Simulation summary

LAK on r2SCAN geometries run on amorphous In-Ga-Zn oxide (In:Ga:Zn = 2:1:1), Zn atom (bonded to 4 O at 1.91 to 2.02 Å), defect-free, quenched sample 2 (remark: such values missed their lab check; a learned potential made the glass) finished: zinc-67 quadrupolar coupling C_Q = -19.2 MHz
HSE06 on r2SCAN geometries run on a-InGaZnO4 (low density, 4.75 g/cc), Zn atom (bonded to 3 O and 1 H; to 4 O without the defect; 1.97 Å from the defect) at an O vacancy holding one H (charge +1; as H on metal; the missing O was bonded to 1 In and 3 Zn; nearest metals Zn at 1.9 Å, In at 1.9 Å, Zn at 2.0 Å, Zn at 3.1 Å and Zn at 3.2 Å) (remark: such values missed their lab check; a learned potential made the glass) finished: zinc-67 quadrupolar coupling C_Q = -35.7 MHz